Computed values

1. reaction Ru(cymene)(chd)* + O* → Ru(cymene)* + cyclo[CH(O)CH2CH2CHCHCH]* on Ru(10-15), chd: 1,3-cyclohexadiene, cymene: p-cymene: rev-vdW-DF2 (remark: this method puts whole depositions too far uphill) Δ_rE for separately adsorbed species 0.55 eV
2. NH₃* → NH₂* + H* on Mo(110): optB88-vdW//rev-vdW-DF2 (remark: not checked against measurements) Δ_rE for separately adsorbed species -0.82 eV